{"formula": "OsSbTe", "sg": "P21/c", "xc": "DFT (r2SCAN)", "Os–Te nearest-neighbor distance [Å]": 2.61, "Os–Sb nearest-neighbor distance [Å]": 2.68}
{"formula": "CCa2Co2Ge2", "sg": "C2/m", "xc": "DFT (r2SCAN)", "Co–C nearest-neighbor distance [Å]": 1.73, "Co–Ge nearest-neighbor distance [Å]": 2.36, "Ca–C nearest-neighbor distance [Å]": 2.64}
{"formula": "Fe3Ni3V2", "sg": "Pmmm", "xc": "DFT (r2SCAN)", "shortest Ni–Ni bond length [Å]": 2.49, "Fe–Ni nearest-neighbor distance [Å]": 2.50, "V–Fe nearest-neighbor distance [Å]": 2.51}
{"formula": "C25H28O4", "sg": "P1", "xc": "r2SCAN+rVV10", "C–H nearest-neighbor distance [Å]": 1.08, "C–O nearest-neighbor distance [Å]": 1.23, "shortest C–C bond length [Å]": 1.36}
{"formula": "Cl6H5O2Sb", "sg": "C2/c", "xc": "r2SCAN+rVV10", "O–H nearest-neighbor distance [Å]": 0.98, "H–Cl nearest-neighbor distance [Å]": 2.20, "Sb–Cl nearest-neighbor distance [Å]": 2.37}
{"formula": "CuSnF5", "sg": "C2/c", "xc": "DFT (r2SCAN)", "Cu–F nearest-neighbor distance [Å]": 1.94, "Sn–F nearest-neighbor distance [Å]": 1.96}
{"formula": "LaPtIn6", "sg": "P4/mmm", "xc": "DFT (r2SCAN)", "shortest In–In bond length [Å]": 2.70, "Pt–In nearest-neighbor distance [Å]": 2.79, "La–In nearest-neighbor distance [Å]": 3.58}
{"formula": "Au4CuGa3Y2", "sg": "P-4m2", "xc": "DFT (r2SCAN)", "Au–Ga nearest-neighbor distance [Å]": 2.45, "Cu–Au nearest-neighbor distance [Å]": 2.55, "Y–Au nearest-neighbor distance [Å]": 3.25}
{"formula": "Mo6Nb2W3", "sg": "C2/m", "xc": "DFT (r2SCAN)", "shortest Mo–Mo bond length [Å]": 2.70, "W–Mo nearest-neighbor distance [Å]": 2.72, "shortest Nb–Nb bond length [Å]": 2.76, "shortest W–W bond length [Å]": 2.76}
{"formula": "Cl4HIn", "sg": "C2/c", "xc": "r2SCAN+rVV10", "H–Cl nearest-neighbor distance [Å]": 1.56, "In–Cl nearest-neighbor distance [Å]": 2.51}
{"formula": "CuF12V2", "sg": "P-1", "xc": "r2SCAN+U+rVV10", "V–F nearest-neighbor distance [Å]": 1.71, "Cu–F nearest-neighbor distance [Å]": 1.90}
{"formula": "KPu(SO4)2", "sg": "P-1", "xc": "DFT (r2SCAN)", "S–O nearest-neighbor distance [Å]": 1.46, "Pu–O nearest-neighbor distance [Å]": 2.43, "K–O nearest-neighbor distance [Å]": 2.67}